Simulation summary

## amorphous InGaZnO4, O atom (bonded to 3 In and 1 Zn; 3.90 Å from the defect) at an O vacancy holding two H (charge 0; as two H on metals; the missing O was bonded to 1 Ga and 2 Zn; nearest metals Zn at 1.5 Å, Zn at 2.7 Å, Zn at 2.8 Å, Zn at 3.5 Å and Ga at 3.5 Å)
LAK on r2SCAN geometries results
remark: such values missed their lab check; a learned potential made the glass; the structure isn't a minimum in HSE06; includes a lasting rearrangement of the glass
oxygen-17 quadrupolar coupling C_Q: 1.91 MHz